Calculated properties

r²SCAN+rVV10 gives Fr2PdAs2 in Cmcm, #63 an electron mass (along a) of 0.55 m_e, an electron mass (along c) of 0.84 m_e and an electron mass (along b) of 1.1 m_e. DFT-r2SCAN predicts that Ra2CuO3 in Immm has an electron mass (along b) of 0.37 m_e, an electron mass (along c) of 4.7 m_e and an electron mass (along a) of 45 m_e. r²SCAN+rVV10 predicts that 6H-rubidium magnesium trichloride in P63/mmc, #194 has an electron mass (in the ab plane) of 0.38 m_e and an electron mass (along c) of 0.66 m_e. DFT-r2SCAN predicts that BaLa2RuO7 in P21/c, #14 has an electron mass (along c) of 13 m_e, an electron mass (normal to the bc plane) of 24 m_e and an electron mass (along b) of 44 m_e.